{"formula": "Nd₁₀OSe₁₄", "sg": "I4₁/acd, tetragonal", "xc": "optB88-vdW", "formation energy [eV per atom]": -2.09}
{"formula": "A15 Mo3Si", "sg": "Pm-3n", "xc": "OFR2", "elastic constant C33 [GPa]": 501, "elastic constant C44 [GPa]": 118, "elastic constant C66 [GPa]": 118, "lab value": "C44 130 GPa (single crystal, nanoindentation)"}